* MgYAu₄Zn₂ (R-3m, rhombohedral): HSE density of states within about 0.2 eV of the Fermi level 0.322 states/eV per atom